First-principles data

At the DD-r2SCAN level, a Sb antisite on the Ga site in GaSb (lowest-energy configuration for each charge state) (remark: not checked against measurements) shows a relaxation volume ΔV_rel of the +2 charge state, Fermi energy at the valence band edge of 21.1 Å³, a trace of the relaxation volume tensor for q = +2, EF at the CBM of 67.6 Å³, a slope of defect formation energy vs. (001) biaxial tensile strain, charge state +2, Fermi level at VBM of -83 meV/% and a formation energy strain slope, uniaxial tension ∥ [110], q = +2, EF − E_VBM = 0 of -41 meV/%.

At the DFT (r2SCAN) level, interstitial Sb in m-ZrO2 (lowest-energy structure on the migration pathway) (remark: a rival form or path lies close; not checked against measurements) shows a relaxation volume ΔV_rel of the -1 charge state, Fermi energy at the valence band edge of 26.1 Å³ and a trace of the relaxation volume tensor for q = -1, EF at the CBM of 26.0 Å³.

According to DD-r2SCAN, a defect pair of a S-for-As substitution and a Cu-for-Ga substitution in GaAs (lowest-energy configuration for each charge state) has a relaxation volume ΔV_rel of the -1 charge state, Fermi energy at the valence band edge of -10.1 Å³, a trace of the relaxation volume tensor for q = -1, EF at the CBM of -28.3 Å³, a slope of defect formation energy vs. (001) biaxial tensile strain, charge state -1, Fermi level at VBM of 54 meV/%, a strain derivative of the defect formation energy for uniaxial stress along [110] (tensile strain positive), charge state -1, EF at the VBM, minimum over defect orientations of 25 meV/% and a strain coefficient of the formation energy (tension positive) for uniaxial loading along [110] with free lateral relaxation, most positive over orientations, charge -1, Fermi level at EV of 28 meV/%.

At the DFT (r2SCAN) level, vanadium (V, which isn't a vacancy) on Nb's site next to a vacancy of Nb in Nb [Im-3m] (in the lowest form on its migration path) (remark: the same calculation in PBEsol missed its lab check) shows a relaxation volume ΔV_rel of -11.4 Å³.